Calculated properties

## bond-breaking step MoBr4* → MoBr3* + Br* on nitrogen-precovered molybdenum (110), 8.0 N nm⁻², 1.12 nm² cell
optB88-vdW//rev-vdW-DF2 results
remark: the same calculation in rev-vdW-DF2 missed its lab check on clean surfaces' barriers; an adsorbed state may be short-lived; the saddle has no imaginary mode on a rigid slab; the layer rearranges into a higher form than its reference, and a lower one may exist
reverse activation energy relative to the separately adsorbed products: 0.68 eV

## the reaction RuF* → Ru* + F* on Ru(0001) precovered with 11.8 O per nm², 1.02 nm² cell
r2SCAN+rVV10//rev-vdW-DF2 results
remark: the same calculation in rev-vdW-DF2 missed its lab check on clean surfaces' barriers; the products may have a lower form, or attract
reverse activation energy relative to the separately adsorbed products: 0.10 eV

## SiH4* dissociation into SiH3* + H* on the Rh(111) surface at an acac coverage of 1.9 nm⁻², 1.57 nm² cell, acac: acetylacetonate
rev-vdW-DF2 results
remark: this method missed its lab check on clean surfaces' barriers; an adsorbed state may be short-lived; the saddle is mainly another motion than the bond's breaking
reverse activation energy relative to the separately adsorbed products: 2.00 eV

## reaction HCl* → Cl* + H* on Si-terminated tetragonal MoSi2(112) precovered with 8.1 Cl per nm², 1.24 nm² cell
optB88-vdW//rev-vdW-DF2 results
remark: the same calculation in rev-vdW-DF2 missed its lab check on clean surfaces' barriers; the surface itself rearranges; the layer has a lower arrangement that the search missed; counts from the reactant's rearranged layer; the top may be too high, as its layer is in a higher form than the reactant's; may include a further rebuilding of the surface
reverse activation energy relative to the separately adsorbed products: 1.21 eV